First-principles data

Compound & Space group & Case & Method & Theoretical E$_{g}$ [eV] \\
\hline
(100)-oriented tetragonal RuPtNi$_{2}$ surface & I$\bar{4}$m2 & 3.6 Å thick film & HSE & 0.00 \\
SrCa5O6 & C2/m & - & r²SCAN & 4.10 \\
Sc2SiS & R-3m & (11-20) surface, 9.2 Å film & LDA & 0.00 \\
Lu6In2S7O5 & P1 & - & HSE & 3.34 \\
MoSi2-type Ti2Pd & I4/mmm & - & BLYP & 0.00 \\
(001)-oriented monoclinic Sn$_{3}$AsTe$_{2}$ surface & C2/m & 13.1 Å thick film & HSE & 0.00 \\
(100)-oriented orthorhombic ordered Hg$_{0.5}$Zn$_{0.5}$Se$_{0.5}$Te$_{0.5}$ surface & Pmn2$_{1}$ & 6.4 Å thick film & HSE & 2.01 \\
(100)-oriented monoclinic Mg$_{2}$Pd$_{2}$In$_{3}$ surface & C2/m & 9.1 Å thick film & HSE & 0.00 \\